- amorphous 2:2:1 indium-gallium-zinc oxide, hydroxyl's O at interstitial H (charge +1): DFT (r2SCAN) (remark: such values missed their lab check; a learned potential made the glass; some sites include a lasting rearrangement of the glass) mean ¹⁷O abs(C_Q), 4 sites bonded to 3 In 4.30 MHz
- amorphous 1:4:1 indium-gallium-zinc oxide, hydroxyl's O at interstitial H (charge +1): DFT (r2SCAN) (remark: such values missed their lab check; a learned potential made the glass; some sites include a lasting rearrangement of the glass) mean magnitude of the ¹⁷O quadrupolar coupling constant C_Q over 32 sites 5.97 MHz, min abs(C_Q) of ¹⁷O over 32 sites 3.12 MHz, max abs(C_Q) of ¹⁷O over 32 sites 7.74 MHz, 1σ variation over 32 sites in the unsigned ¹⁷O NMR quadrupolar coupling C_Q 1.16 MHz, mean ¹⁷O abs(C_Q), 7 sites bonded to 2 Ga 6.23 MHz, unsigned ¹⁷O QCC (C_Q), avg. of the 6 O(1 Ga, 1 Zn) sites 6.45 MHz